DFT results

1. rhombohedral GeSb2Te4 (0001)/β-Ba2TiO4 (001) heterojunction: r2SCAN+rVV10 with HSE06 band edges ΔE_v (GeSb2Te4 relative to Ba2TiO4) 1.41 eV, ΔE_c (GeSb2Te4 relative to Ba2TiO4) -4.12 eV